DFT results

| crystal | symmetry | system | functional | result |
|---|---|---|---|---|
| ordered Ge0.25Si0.75(100) | C2 | 10.1 Å thick hydrogen-passivated film | DFT (PBE) | computed smallest valence-to-conduction band gap at the same k-point 0.339 eV |
| CsCl-type LiPd(110) | - | 8.3 Å thin film | DFT (PBE) | surface energy σ 1.0 J/m² |
| 3C-SiC(110) | - | 6.2 Å thick hydrogen-passivated film | DFT (PBE) | electron affinity (EA) 2.7 eV |
| LaY | R3m | - | PET-OMat-S (machine-learned potential) | volume 35 A^3/atom |
| NbV3O8 | C2/m | Ru substituting for Nb, 1 in 4 | DFT (PBEsol) | cell length a 9.200 Å; b-axis length 5.703 Å; c lattice constant 4.608 Å; mean dopant–neighbour distance over the 6 closest atoms 1.995 Å; relative change in mean atomic volume -1.139 % |
| β-Ag2Te | P21/c | neutral Ag vacancy (8-fold site), 24-atom cell | r2SCAN meta-GGA | avg. 1NN radial relaxation around the defect (+ outward, − inward) -0.026 Å; largest displacement of a host atom 0.150 Å |
| ordered Sc0.75In0.25N | C2/m | - | DFT (PBE) | computed band gap Eg 1.0 eV |
| Pt3NiAl4 | R3 | V_Ni[0] defect, -0.5% biaxial strain in the (0001) plane (cubic {111}), 32-atom supercell, referenced to the pure elements | DFT (PBEsol) | defect formation energy 1.2 eV |